Calculated properties

According to ωB97M-V/SMD//B3LYP-D4, the aqueous oxidation of the Si-Sb bond of SiF3-SbH2 (a cluster model of antimony-doped silicon) by HO2⁻ (with 3 extra water molecules treated explicitly, 1 mol L⁻¹ etchant, oxidation via a multistep mechanism) (remark: this method missed its lab check) has an Eel(reactant complex) − Eel(separated reactants) of -25.3 kJ/mol, an electronic energy ΔE of the addition intermediate referenced to the free reactants of -114.4 kJ/mol, an electronic energy of the second transition state relative to the separated reactants, Sb-O forms, Si-Sb breaks, O-O breaks and H transfer of -83.9 kJ/mol and an Eel(product complex) − Eel(separated reactants) of -558.4 kJ/mol.